formula; space group; method; compression modulus [GPa]
Au2HfRh; Pmmn; DFT-r2SCAN; 190
CoF4Fe; P21/c; r²SCAN+U; 113
GaMoZr2; P4/mmm; DFT-r2SCAN; 133
Y4Ir3Ag; R-3m; DFT-r2SCAN; 120
NaAgF6; R-3; DFT-r2SCAN; 19
Ti3Ga3Al2; Pmmm; DFT-r2SCAN; 118
MgPd2Ti; P4/mmm; DFT-r2SCAN; 107
Mg2NbO6Sc; R3; DFT-r2SCAN; 168
InPd2Ti; Fm-3m; DFT-r2SCAN; 158
CCoMgSc2; P4/mmm; DFT-r2SCAN; 105
BiO6Sr2Y; P21/c; DFT-r2SCAN; 130
YB12; Fm-3m; DFT-r2SCAN; 223
HfCu2Al5; I4/mmm; DFT-r2SCAN; 123
Al4La3Mg7; C2/m; DFT-r2SCAN; 48
LaMg3PtRh2Y2; Amm2; DFT-r2SCAN; 82
MnF3; P-1; r²SCAN+U; 26
InZr4Se8; R-3m; r²SCAN+rVV10; 22
B3BiNiO7; Aem2; r²SCAN+U; 161
AgErSi; P-62m; DFT-r2SCAN; 100
Ag6TiF12; R-3; DFT-r2SCAN; 61
Bi8S9; R-3m; r²SCAN+rVV10; 35
GaNb4Te8; R3m; r²SCAN+rVV10; 62
MnRh3Zn4; P4/mmm; DFT-r2SCAN; 158
Al5Co2Ta; I4/mmm; DFT-r2SCAN; 162